Calculated properties

monoclinic nickel(II) tungstate, bands: r2scan by r2SCAN meta-GGA → frontier d-electron bandwidth W 1.08 eV, largest hopping integral in the frontier d bands 0.125 eV, spread in frontier d-orbital energies ε<sub>d</sub> 0.01 eV